{"compound": "RuOsSi2", "space_group": "Fm-3m", "system": "temperature: 1600", "method": "PET-MAD corrected by r²SCAN, by classical dynamics", "mean CLTE, 300 K to 1600 K (MD, DFT-corrected potential) [10⁻⁶/K]": 10.2}